First-principles data

Within GGA-PBEsol, TeSe2 [P4_12_12, tetragonal] is found to have a volume of 29.4 Å³/atom.

Within GGA-PBEsol, BeZnHg4TeSe5 [Cm, monoclinic] is found to have a volume of 26.1 Å³/atom.

Within PET-OMat-S (machine-learned potential), Mn4Pd4BiSb3 [P-43m, cubic] is found to have a volume of 20.4 Å³/atom.

Al2NP [Pmc2_1, orthorhombic] (8 GPa) was studied in r2SCAN+D3(BJ), where its volume equals 13.8 Å³/atom.

Within r2SCAN+D4, BeZn4S4Se [R3m, rhombohedral] is found to have a volume of 19.0 Å³/atom.

CuGe2Sb2As [Cm] was studied in HSE, where its volume equals 25.7 Å³/atom.

ScZrO [P4/nmm, tetragonal] was studied in optB86b-vdW, where its volume equals 15.1 Å³/atom.

Within HSE06+D3(BJ), TiSnPtTe6 [P3m1, trigonal] is found to have a volume of 26.1 Å³/atom.

Na2AgInSe2 [P-6m2] was studied in TM, where its volume equals 22.6 Å³/atom.

Al5PAsSb3 [Imm2] (at 2 GPa) was studied in GGA-PBEsol, where its volume equals 25.2 Å³/atom.

Within HSE, WFe5 [P-62m, hexagonal] is found to have a volume of 10.7 Å³/atom.

In4HgSeTe2 [P2/m] (at 4 GPa) was studied in PET-MAD-S 1.6 (machine-learned potential), where its volume equals 25.9 Å³/atom.

Heusler LiPd2Si was studied in HSE, where its volume equals 12.8 Å³/atom.

Within DFT-LDA, YVS4 [P-1, triclinic] is found to have a volume of 22.2 Å³/atom.

TaNiCuAl [F-43m] was studied in DFT-LDA, where its volume equals 13.0 Å³/atom.

TiRh2Zn [Pmmm, orthorhombic] was studied in optB86b-vdW, where its volume equals 14.0 Å³/atom.